## Zr3S (space group Cmcm)
DFT-r2SCAN results
heat of formation: -0.91 eV atom⁻¹

## Ga$_{4}$SnSb$_{2}$Te (space group I-4, No. 82), temperature: 900, bands: hse06, carriers: electrons, doping: 19
strained cells' stresses (r²SCAN+rVV10) results
longitudinal modulus C$_{L}$ as entered in AMSET: 92 GPa

## diamond cubic Si, temperature: 600, bands: hse06, carriers: holes, doping: 19
strained cells' levels (r²SCAN, without spin-orbit coupling) results
valence-band deformation potential: 3.6 eV

## Fe$_{2}$Ge (space group P-62m, No. 189)
DFT-r2SCAN results
density ρ: 8.17 g cm⁻³
E$_{hull}$ (compound itself excluded from the hull): 107 meV per atom
E$_{coh}$ per atom: 4.36 eV atom⁻¹
N(E$_{F}$): 0.40 per eV per atom

## Pt$_{3}$Si$_{2}$ (space group I4/mmm, No. 139)
r²SCAN, from the Fermi surface results
average plasma frequency: 6.39 eV

## NiTi4S8 (space group C2/m)
DFT-r2SCAN results
average volume per atom: 17.6 Å³/atom

## CuIn$_{2}$PSe$_{2}$ (space group I-4m2, No. 119)
r²SCAN+rVV10 results
bulk modulus: 67 GPa

## InCrF$_{6}$ (space group R-3, No. 148)
DFT-HSE06 results
calculated VBM–CBM gap: 4.96 eV